DFT results

We ran r2SCAN+rVV10 on orthorhombic Ce1 Cu1 S1 Se2 Sr1 [Cmcm, #63] and found that its Se 4p-band center vs. VBM (occupied states) is -3.29 eV, its 3p-projected electron count per S site in the occupied bands is 4.9 and its S 3p-band center vs. VBM (occupied states) is -4.16 eV.

We ran r2SCAN+rVV10 on tetragonal Cl1 Cs1 I2 Pb1 [P4/mmm, #123] and found that its I 5p-band center vs. VBM (occupied states) is -2.10 eV, its 3p-projected electron count per Cl site in the occupied bands is 5.6 and its Cl 3p-band center vs. VBM (occupied states) is -2.81 eV.

We ran r2SCAN+rVV10 on monoclinic Rb2 Se8 U3 [C2/m, #12] and found that its Se 4p-band center vs. VBM (occupied states) is -2.22 eV.

We ran r2SCAN+U on Cs3Li2PuBr9 [P-3m1] and found that its Br 4p-band center vs. VBM (occupied states) is -1.45 eV.

When Ba3LaInS6 [R-3c] is calculated with r2SCAN+rVV10, the In 5s-band center vs. VBM (occupied states) is -5.76 eV, the 5p-projected electron count per In site in the occupied bands is 1.7, the 3p-projected electron count per S site in the occupied bands is 5.1 and the S 3p-band center vs. VBM (occupied states) is -1.27 eV.

We ran r2SCAN+rVV10 on tetragonal K₂SnCl₆ and found that its Cl 3p-band center vs. VBM (occupied states) is -1.23 eV.

We ran r2SCAN+rVV10 on Tl2AgBiBr6 [P21/c] and found that its Bi 6s-band center vs. VBM (occupied states) is -10.03 eV, its 6p-projected electron count per Bi site in the occupied bands is 2.0, its 4p-projected electron count per Br site in the occupied bands is 5.4 and its Br 4p-band center vs. VBM (occupied states) is -2.25 eV.

We ran r2SCAN+rVV10 on orthorhombic Cd1 K1 Pu1 Te3 [Cmcm, #63] and found that its Pu 5f-band center vs. VBM (occupied states) is -0.88 eV, its 5s-projected electron count per Te site in the occupied bands is 1.7, its Te 5s-band center vs. VBM (occupied states) is -10.82 eV, its 5p-projected electron count per Te site in the occupied bands is 4.7 and its Te 5p-band center vs. VBM (occupied states) is -2.20 eV.

We ran r2SCAN+rVV10 on Ba3NpS6 [R-3c] and found that its S 3p-band center vs. VBM (occupied states) is -1.61 eV.

We ran r2SCAN+rVV10 on Zn2SnCl6 [C2/c] and found that its Cl 3p-band center vs. VBM (occupied states) is -2.62 eV.

When monoclinic I4 S1 Sb4 Se3 [Pm, #6] is calculated with r2SCAN+rVV10, the S 3p-band center vs. VBM (occupied states) is -2.67 eV, the 5p-projected electron count per I site in the occupied bands is 5.3 and the I 5p-band center vs. VBM (occupied states) is -1.66 eV.

When Ga2SeS2 [Cc] is calculated with DFT-r2SCAN, the S 3p-band center vs. VBM (occupied states) is -2.58 eV.

We ran r2SCAN+U on Rb2SrPuBr8 [P-1] and found that its Br 4p-band center vs. VBM (occupied states) is -1.19 eV.

When monoclinic Cl8 Ga3 Rb1 [C2/m, #12] is calculated with r2SCAN+rVV10, the Cl 3p-band center vs. VBM (occupied states) is -1.92 eV.

When orthorhombic K4 Se8 Sn3 [Ccce, #68] is calculated with r2SCAN+rVV10, the Se 4p-band center vs. VBM (occupied states) is -1.55 eV.

When triclinic Ga1 Se2 Te1 [P1, #1] is calculated with r2SCAN+rVV10, the Te 5p-band center vs. VBM (occupied states) is -2.71 eV, the 4p-projected electron count per Se site in the occupied bands is 4.4 and the Se 4p-band center vs. VBM (occupied states) is -2.57 eV.

We ran r2SCAN+rVV10 on tetragonal Ba3 Br8 Pb1 [I4/mmm, #139] and found that its Br 4p-band center vs. VBM (occupied states) is -1.14 eV.

When orthorhombic Ba1 Li1 Sb1 Se3 [Pbam, #55] is calculated with r2SCAN+rVV10, the Se 4p-band center vs. VBM (occupied states) is -1.63 eV.

When monoclinic Ca2 Mg1 Sn3 Te6 [C2/m, #12] is calculated with r2SCAN+rVV10, the Te 5p-band center vs. VBM (occupied states) is -2.78 eV.

We ran r2SCAN+rVV10 on trigonal As1 Cl6 Cs1 Mg1 [P312, #149] and found that its Cl 3p-band center vs. VBM (occupied states) is -1.98 eV.

We ran r2SCAN+rVV10 on trigonal Hg1 I6 Pa1 Sn1 [P3̄1c, #163] and found that its Sn 5s-band center vs. VBM (occupied states) is -6.07 eV, its 5p-projected electron count per Sn site in the occupied bands is 1.7, its 5p-projected electron count per I site in the occupied bands is 5.2 and its I 5p-band center vs. VBM (occupied states) is -2.77 eV.

We ran r2SCAN+rVV10 on RbNa2Sn2Br7 [Imm2] and found that its Br 4p-band center vs. VBM (occupied states) is -3.25 eV.

When Rb2In2Sb3 [P21/c] is calculated with r2SCAN+rVV10, the Sb 5s-band center vs. VBM (occupied states) is -8.55 eV, the 5p-projected electron count per Sb site in the occupied bands is 3.8 and the Sb 5p-band center vs. VBM (occupied states) is -1.76 eV.

When La2CuTiSe5 [Cmc21] is calculated with DFT-r2SCAN, the Ti 3d-band center vs. VBM (occupied states) is -2.04 eV, the 4p-projected electron count per Se site in the occupied bands is 4.6 and the Se 4p-band center vs. VBM (occupied states) is -3.22 eV.

We ran r2SCAN+rVV10 on CsLiThS3 [Cmcm] and found that its S 3p-band center vs. VBM (occupied states) is -1.13 eV.

When rhombohedral Ac1 Br1 H1 I1 [R3m, #160] is calculated with r2SCAN+rVV10, the I 5p-band center vs. VBM (occupied states) is -0.92 eV, the 4p-projected electron count per Br site in the occupied bands is 5.3 and the Br 4p-band center vs. VBM (occupied states) is -1.85 eV.

When monoclinic I4 In1 K1 Mg1 [P2₁/m, #11] is calculated with r2SCAN+rVV10, the I 5p-band center vs. VBM (occupied states) is -1.82 eV.

We ran r2SCAN+rVV10 on Tl2SrCuBr5 [Cmc21] and found that its Br 4p-band center vs. VBM (occupied states) is -3.14 eV.

We ran r2SCAN+U+rVV10 on trigonal Ba1 Cl6 Cr1 Tl1 [P3̄1c, #163] and found that its Cr 3d-band center vs. VBM (occupied states) is -2.39 eV, its 3p-projected electron count per Cl site in the occupied bands is 5.6 and its Cl 3p-band center vs. VBM (occupied states) is -2.08 eV.

We ran r2SCAN+rVV10 on monoclinic Br6 Pb1 Pt1 [C2/c, #15] and found that its Br 4p-band center vs. VBM (occupied states) is -1.72 eV.

We ran r2SCAN+U on tetragonal Cl6 K1 Pu1 Sn1 [P4₂nm, #102] and found that its Sn 5s-band center vs. VBM (occupied states) is -4.79 eV, its 5p-projected electron count per Sn site in the occupied bands is 1.2, its 3p-projected electron count per Cl site in the occupied bands is 5.5 and its Cl 3p-band center vs. VBM (occupied states) is -2.66 eV.

When defect chalcopyrite HgGa2Se4 [I-4] is calculated with r2SCAN+rVV10, the Se 4p-band center vs. VBM (occupied states) is -2.30 eV.